- PtCoO₃ in R3̄: r²SCAN+U formation energy from the elements -0.95 eV atom⁻¹
- GaPtFe in P6₃/mmc: r2SCAN maximum on-site magnetic moment 3.16 μB, magnetization 0.85 T, absolute spin polarisation at the Fermi level 47 %, ferromagnetic stabilization energy relative to the lowest competing magnetic order 39 meV per magnetic atom
- KAlBi in P21/m: r2SCAN formation energy from the elements -0.32 eV atom⁻¹
- AgMoPO₄F₂ in P1̄: r²SCAN+rVV10 maximum on-site magnetic moment 1.01 μB, magnetization 0.00 T, ferromagnetic stabilization energy relative to the lowest competing magnetic order -2 meV per magnetic atom
- Cu4FeTiO6 in C2/m: r²SCAN+U V/N 11.7 Å3/atom
- Ta₂Hf₃Mg₂N₈H₂ in R3̄m: r2SCAN computed minimum direct band gap 0.25 eV
- AuSc₃ in Pnma: r2SCAN net magnetization 0.00 Bohr magnetons per atom
- Ca₂BaP₂ in P3̄m1: HSE06 computed minimum direct band gap 2.25 eV